Within HSE06 hybrid DFT, copper replacing zinc (Cu_Zn) in Sc₂ZnAl₃ in No. 194 (1-in-6 replacement) is found to have an energy of substitution of -0.1 eV. Ga substituting for Si in V6RhSi in Pm-3 (1 in 4) was studied in SevenNet-0 (machine-learned potential), where its energy of substitution equals 0.8 eV. Zirconium replacing scandium (Zr_Sc) (10-fold site) in Sc₂RuZn₄ in No. 129 (1-in-8 replacement) was studied in MACE-MPA-0 (machine-learned potential), where its energy of substitution equals 0.3 eV. Phosphorus replacing selenium (P_Se) (site 4 of 8) in Cu₄Ga₃AlSe₈ in No. 1 (1-in-16 replacement) was studied in DFT-LDA (remark: doubtful: it includes the strain energy of another functional's geometry), where its energy of substitution equals 0.9 eV. Cu substituting for Fe in Heusler FeCo2Ge in Fm-3m (1 in 8) was studied in DFT-LDA (remark: doubtful: it includes the strain energy of another functional's geometry), where its energy of substitution equals -0.5 eV. Arsenic replacing tellurium (As_Te) in LaCuOTe in No. 129 (1-in-8 replacement) was studied in DFT (PBEsol), where its energy of substitution equals 0.4 eV. Hafnium replacing strontium (Hf_Sr) (12-fold site) in Sr₆ZnIn in No. 12 (1-in-24 replacement) was studied in r2SCAN meta-GGA, where its energy of substitution equals 3.0 eV. Within DFT-LDA, V substituting for Al in AlSb in F-43m (1 in 16) is found to have an energy of substitution of 2.1 eV. Yttrium replacing tin (Y_Sn) in L12 Pt₃Sn (1-in-8 replacement) was studied in TM (remark: doubtful: it includes the strain energy of another functional's geometry), where its energy of substitution equals -1.8 eV. Within r²SCAN+D3(BJ), silicon replacing aluminum (Si_Al) in CaScAu₄Al₂ in No. 166 (1-in-8 replacement) (remark: doubtful) is found to have an energy of substitution of 0.8 eV. Hydrogen replacing oxygen (H_O) in La₂BiO₂ in No. 139 (1-in-10 replacement) was studied in HSE06 hybrid DFT, where its energy of substitution equals 4.2 eV. Within r²SCAN+rVV10+SOC, platinum replacing indium (Pt_In) in AgInSe₂ in No. 166 (1-in-7 replacement) (remark: doubtful: it includes the strain energy of another functional's geometry) is found to have an energy of substitution of 0.9 eV.